- an N vacancy near the interface of Si3N4 on the polar faces of Al0.25Ga0.75N, 0.8 Å into the Al0.25Ga0.75N from interface 2, the N face, (000-1), of Al0.25Ga0.75N against Si3N4, at a site bonded to 3 Ga + 1 Si: DFT-r2SCAN (remark: one site in one model; shallow levels aren't counted) stable charge state q at E_F = E_V (Al0.25Ga0.75N) 3 e, stable charge state for the Fermi level at the Al0.25Ga0.75N conduction band minimum -1 e
- Ga dangling bond (backed by three N) with added H near the interface of Al2O3 on Al0.25Ga0.75N(0001), distance from interface 1 0.8 Å, within Al0.25Ga0.75N, (0001) Ga-face in contact with Al2O3: DFT-HSE06 (remark: one site in one model; shallow levels aren't counted; a lower structure may be missing; the passivant doesn't stay bonded at the defect; the defect moves or rebonds away from this site) stable charge state q at E_F = E_V (Al0.25Ga0.75N) 2 e, stable charge state for the Fermi level at the Al0.25Ga0.75N conduction band minimum 0.00 e
- interstitial H near the interface of SiO2 on the polar faces of Al0.25Ga0.75N, 4.8 Å into the Al0.25Ga0.75N from interface 2, the N face, (000-1), of Al0.25Ga0.75N against SiO2, bonded to 1 N at charge +1, bonded to 2 Al + 1 Ga at charge -1: DFT-HSE06 (remark: one site in one model; shallow levels aren't counted) stable charge state q at E_F = E_V (Al0.25Ga0.75N) 1 e, stable charge state for the Fermi level at the Al0.25Ga0.75N conduction band minimum -1 e